DFT results

Task: estimate the r2SCAN result for tetragonal CdCrTe2(1 0 1) surface (space group I-42d).
Answer: surface energy 0.4 J/m²

Task: estimate the r2SCAN result for the (111) surface of ScRh2In (space group P4/mmm).
Answer: surface energy 1.6 J/m²

Q: What does PBEsol give for tetragonal NaRhPdSb(1 0 1) surface (space group P4/nmm)?
A: The surface energy is 0.7 J/m².

Task: estimate the r2SCAN result for monoclinic Zr8Re(0 0 1) surface (space group C2/m).
Answer: surface energy 1.5 J/m²

Task: estimate the r2SCAN+U result for rhombohedral Mg4VO5(01-12) surface (space group R-3m) (remark: may be polar).
Answer: surface energy 2.6 J/m²

Task: estimate the r2SCAN+rVV10 result for tetragonal BeSiS3(1 0 1) surface (space group I-42d) (remark: may be polar).
Answer: surface energy 0.8 J/m²

Task: estimate the r2SCAN result for the (211) surface of LiVN2 (space group I-42d) (remark: may be polar).
Answer: surface energy 1.8 J/m²

Task: estimate the r2SCAN+rVV10 result for monoclinic Na2InAlSn4(3 0 1) surface (space group P2_1).
Answer: surface energy 0.7 J/m²

Task: estimate the r2SCAN+rVV10 result for monoclinic KMg2BiSe(0 0 1) surface (space group P2_1/m).
Answer: surface energy 0.3 J/m²

Task: estimate the r2SCAN result for the (110) surface of RbBiO3 (space group Pm-3m).
Answer: surface energy 0.8 J/m²

Task: estimate the r2SCAN result for orthorhombic Ca5YPbCBiO(1 1 0) surface (space group Pmmm).
Answer: surface energy 0.9 J/m²

Q: What does r2SCAN give for the (170) surface of Ta3W4B2 (space group Cmmm)?
A: The surface energy is 3.5 J/m².

Q: What does r2SCAN give for the (101) surface of PbBrF (space group Pnma)?
A: The surface energy is 0.2 J/m².

Q: What does r2SCAN give for zincblende BP(3 1 1) surface (remark: may be polar)?
A: The surface energy is 2.2 J/m².

Task: estimate the r2SCAN result for delta-MoN(10-10) surface (space group P6_3mc).
Answer: surface energy 2.3 J/m²

Q: What does r2SCAN+rVV10 give for tetragonal Cd3ZnSn4As8(1 0 2) surface (space group P-4)?
A: The surface energy is 0.7 J/m².

Task: estimate the r2SCAN result for tetragonal Pt5BeSi2(1 0 2) surface (space group P4/nmm).
Answer: surface energy 1.5 J/m²

Q: What does PBEsol give for tetragonal ZnB2Se4(1 0 1) surface (space group I-4) (remark: may be polar)?
A: The surface energy is 0.5 J/m².

Task: estimate the r2SCAN result for trigonal Y2CF2(0001) surface (space group P-3m1).
Answer: surface energy 0.4 J/m²

Q: What does r2SCAN+rVV10 give for trigonal LiGa3SnP4(0001) surface (space group P3m1) (remark: may be polar)?
A: The surface energy is 0.7 J/m².

Task: estimate the PBEsol result for tetragonal CaPdSi3(1 0 1) surface (space group I4mm).
Answer: surface energy 1.1 J/m²

Q: What does r2SCAN give for monoclinic AgCu2Sc3Se6(0 0 1) surface (space group C2/m)?
A: The surface energy is 0.4 J/m².

Task: estimate the r2SCAN result for the (100) surface of PdF2 (space group Pa-3).
Answer: surface energy 0.9 J/m²

Task: estimate the r2SCAN+rVV10 result for triclinic ReB2S4(0 1 2) surface (space group P-1).
Answer: surface energy 0.4 J/m²